Simulation summary

According to PBE+D3(BJ), a two-dimensional (2D) nanosheet of Janus PtSSe in P3m1 (2 layers) (remark: doubtful) has an electron affinity of 4.24 eV.
According to r2SCAN+D4, BiSb3Se2Te4 in Cm has a calculated band gap of 0.21 eV.
According to DFT (r2SCAN), O substituting for N in Zr2N in P42/mnm (25% O) has a density of states within about 0.4 eV of the Fermi level of 0.448 states/eV per atom.
At the DFT (PBEsol) level, Zr2SrBaO6 in Fm-3m shows an electron effective mass of 0.48 m_e.
According to r2SCAN+rVV10, ordered Sn0.25Ge0.125Si0.625 in Amm2 has a calculated band gap of 0.25 eV.
According to DFT (PBE), a two-dimensional (2D) nanosheet of Sb2S3 has a calculated widest gap near the Fermi level of 1.216 eV and a calculated gap between filled and empty levels of 1.216 eV.
According to DFT-LDA, neutral H at an interstitial site in ordered HgS0.25Te0.75 in Pmm2 (32-atom cell, from the pure elements) (remark: doubtful: it includes the strain energy of another functional's geometry) has a formation energy of 0.65 eV.
At the LAK level, a neutral O vacancy defect (next to 1 Ge and 2 Sn) in Sn2SiGeO8 in Immm (24-atom cell) shows a calculated gap between filled and empty levels of 0.945 eV.
At the LAK level, SrCa2PbO in P4/mmm shows a volume of 25.2 Å³/atom.
According to PBE+D3(BJ), a neutral Te interstitial in WSTe in P3m1 (36-atom cell) has a largest shift of a host atom of 1.642 Å.
According to WC, the (0001) 2H-Ge surface (13.2 Å film, hydrogen-capped) (remark: doubtful: the gap is so narrow that the bands may be crossed or inverted) has a calculated smallest direct gap of 0.098 eV.
According to PET-MAD-S 1.6 (machine-learned potential), vanadium substituting for Mo in MoReO6 in P4mm (1 in 4) has a substitution energy of -0.75 eV.